1. CaLaGaO4 [Pnma, No. 62], mobile electrons: r²SCAN + SOC maximum PF/τ at 300 K 2.8 ×10¹⁰ W/(m K² s), maximum PF/τ at 600 K 7.9 ×10¹⁰ W/(m K² s), maximum PF/τ at 900 K 14 ×10¹⁰ W/(m K² s)
2. TbMoO4Cl [C2/m, No. 12], holes in the valence band: HSE06 hybrid DFT maximum PF/τ at 300 K 26 ×10¹⁰ W/(m K² s), maximum PF/τ at 600 K 36 ×10¹⁰ W/(m K² s), maximum PF/τ at 900 K 41 ×10¹⁰ W/(m K² s)
3. zinc-blende InP [F-43m], electrons: HSE06 + SOC maximum PF/τ at 300 K 1.2 ×10¹⁰ W/(m K² s), maximum PF/τ at 600 K 3.2 ×10¹⁰ W/(m K² s), maximum PF/τ at 900 K 6.6 ×10¹⁰ W/(m K² s)
4. ordered In0.875Al0.125P [F-43m, No. 216], holes in the valence band: HSE06 + SOC maximum PF/τ at 300 K 14 ×10¹⁰ W/(m K² s), maximum PF/τ at 600 K 42 ×10¹⁰ W/(m K² s), maximum PF/τ at 900 K 69 ×10¹⁰ W/(m K² s)